Simulation summary

r²SCAN+U run on zinc manganese oxide ZnMn₁₁O₁₆ (space group C222, #21) finished: band gap pressure coefficient = -16.4 meV/GPa, theoretical band gap volume deformation potential = 2.34 eV, logarithmic derivative of the magnetic moment with respect to volume = 0.19, bulk modulus of elasticity = 143 GPa
r²SCAN+rVV10 run on Tl2CeI6 (space group R-3) finished: band gap pressure coefficient = -27.0 meV/GPa, theoretical band gap volume deformation potential = 0.33 eV, theoretical V(∂E_g^dir/∂V) = 0.31 eV, bulk modulus of elasticity = 12.3 GPa
r²SCAN run on Ba2LaTaO6 (space group R-3) finished: band gap pressure coefficient = 12.8 meV/GPa, theoretical band gap volume deformation potential = -1.67 eV, theoretical V(∂E_g^dir/∂V) = -3.20 eV, bulk modulus of elasticity = 131 GPa
r²SCAN+U run on Sr3Mn2TaO9 (space group P-3m1) finished: band gap pressure coefficient = -10.0 meV/GPa, theoretical band gap volume deformation potential = 1.73 eV, theoretical V(∂E_g^dir/∂V) = 1.71 eV, logarithmic derivative of the magnetic moment with respect to volume = 0.44, bulk modulus of elasticity = 173 GPa